We ran r²SCAN+U on the (010) surface of Li4Ni3Mn3W2O16 [Cm] (remark: with the H2O split) and found that its adsorption energy of H2O on a metal or metalloid ion is -1.63 eV and its adsorption energy of H2O on a metal or metalloid ion less that of NH3 is -0.45 eV.

We ran r²SCAN on a Li<sub>3</sub>CuFe<sub>2</sub>O<sub>6</sub>(11-2) slab [C2/m, no. 12] and found that its adsorption energy of H2O on a metal or metalloid ion is -0.49 eV and its adsorption energy of CO on a metal or metalloid ion is -0.24 eV.